First-principles data

1. Ba2YAg5S6 (C2/m), (31-1) surface, ending in S over Ag, from the bulk band edges: r2SCAN meta-GGA electron affinity χ 3.15 eV
2. (1-11) BaAg2GeSeS3 surface (P1, #1), terminated by SeS over BaAg2Ge, from the bulk band edges: HSE06 hybrid DFT electron affinity χ 3.65 eV
3. ThRu4P12 (Im-3), (110) surface, ending in half a plane of P over P, from the bulk band edges: HSE06 hybrid DFT electron affinity χ 4.63 eV
4. Cu(BF4)2 (copper(II) tetrafluoroborate) (C2/m, #12), (010) surface plane, terminated by 2 F over CuB2F4, from the bulk band edges: HSE06 hybrid DFT electron affinity χ 5.83 eV
5. (10-1) Cu2InAlSeS3 surface (P1, #1), terminated by S over In, S and Al, from the bulk band edges: HSE06 hybrid DFT electron affinity χ 4.13 eV
6. (10-11) rhombohedral antimony triiodide surface, terminated by I over I and Sb, from the bulk band edges: r2SCAN+rVV10 electron affinity χ 3.90 eV
7. ZrSe3 (zirconium triselenide) (Cmcm, #63), (130) surface plane, terminated by Se over Se and ZrSe, from the bulk band edges: HSE06 hybrid DFT electron affinity χ 4.63 eV
8. ZnP2 (zinc diphosphide) (Pna21, #33), (100) surface plane, terminated by Zn over P, from the bulk band edges: HSE06 hybrid DFT electron affinity χ 3.22 eV
9. (210) Cs2RbYF6 surface (Fm-3m, #225), terminated by F over 2 Cs, from the bulk band edges: r2SCAN meta-GGA electron affinity χ 0.28 eV
10. (010) C22H24CuN4O4 surface (P-1, #2), terminated by H (out of C2H) over CH2, 2 C (out of C2H) and H, from the bulk band edges: HSE06 hybrid DFT electron affinity χ 2.19 eV
11. (111) β-cristobalite silica surface (Fd-3m, #227), terminated by half a layer of O over Si, from the bulk band edges: HSE06 hybrid DFT electron affinity χ 4.22 eV; vs expt.: SiO2 (phase not stated): electron affinity 0.9 eV
12. HgZnS2 (Cm), (30-1) surface, ending in Hg2Zn2S3 over S, from the bulk band edges: r2SCAN meta-GGA electron affinity χ 5.14 eV
13. (010) LiCaGaN2 surface (P21/c, #14), terminated by CaGaN over LiN, from the bulk band edges: HSE06 hybrid DFT electron affinity χ 0.81 eV
14. (110) Ca2CoSi2O7 surface (P-421m, #113), terminated by SiO over 2 O, from the bulk band edges: r2SCAN+U electron affinity χ 1.67 eV
15. (112) Hf3TiO8 surface (I-42m, #121), terminated by 2 O over O, from the bulk band edges: HSE06 hybrid DFT electron affinity χ 3.26 eV
16. Rb2Se5 (P212121), (001) surface, ending in Se over RbSe, from the bulk band edges: HSE06 hybrid DFT electron affinity χ 3.38 eV
17. (001) chalcopyrite Ga2AsP surface (I-42d, #122), terminated by half a layer of Ga over AsP, from the bulk band edges: r2SCAN meta-GGA electron affinity χ 3.27 eV
18. (110) MgHg2S3 surface (Cmc21, #36), terminated by MgHgS2 over MgHgS2, from the bulk band edges: HSE06 hybrid DFT electron affinity χ 4.67 eV
19. Ba2FeO4 (P21/c), (011) surface, ending in O over BaO2, from the bulk band edges: r2SCAN+U electron affinity χ 3.16 eV
20. LiErO2 (I41/amd), (103) surface, ending in Er over O, from the bulk band edges: r2SCAN meta-GGA (remark: 4f levels left out) electron affinity χ -0.80 eV
21. Li2TiF6 (P42/mnm), (001) surface, ending in LiF2 over TiF2, from the bulk band edges: HSE06 hybrid DFT electron affinity χ 3.14 eV
22. Hf2ZrN4 (Cmcm), (001) surface, ending in half a plane of ZrN over N, from the bulk band edges: HSE06 hybrid DFT electron affinity χ 4.73 eV
23. (001) RbLiBr2 surface (Cmcm, #63), terminated by half a layer of Br over RbLiBr, from the bulk band edges: HSE06 hybrid DFT electron affinity χ 2.28 eV
24. (110) Rb2SnTe5 surface (I4/mcm, #140), terminated by half a layer of Rb over Te, from the bulk band edges: HSE06 hybrid DFT electron affinity χ 2.32 eV
25. (110) Cu2FeSiSe4 surface (I-42m, #121), terminated by Se over 2 Cu, from the bulk band edges: r2SCAN meta-GGA electron affinity χ 4.84 eV
26. (001) AlVO3 surface (P-1, #2), terminated by V over 3 O, from the bulk band edges: HSE06 hybrid DFT electron affinity χ 2.08 eV
27. (01-12) Sr14Al8Ge3 surface (R-3, #148), terminated by Al over Sr, from the bulk band edges: HSE06 hybrid DFT electron affinity χ 2.44 eV
28. (010) MnFeV4O12 surface (C2, #5), terminated by 2 O over FeV2, from the bulk band edges: r2SCAN+U electron affinity χ 5.70 eV
29. (101) Na2ZnV2O7 surface (P-421m, #113), terminated by O (out of 3 O) over Na, 2 O (out of 3 O) and V, from the bulk band edges: HSE06 hybrid DFT electron affinity χ 3.74 eV
30. (001) Ba3Ga4O9 surface (P-1, #2), terminated by Ga over 3 O, Ba and BaGaO, from the bulk band edges: HSE06 hybrid DFT electron affinity χ 1.78 eV
31. SeO2 (selenium dioxide) (P212121, #19), (001) surface plane, terminated by O over Se, from the bulk band edges: r2SCAN+rVV10 electron affinity χ 4.44 eV
32. (100) Ba2PtHfO6 surface (Fm-3m, #225), terminated by PtHfO4 over Ba2O2, from the bulk band edges: r2SCAN meta-GGA electron affinity χ 3.63 eV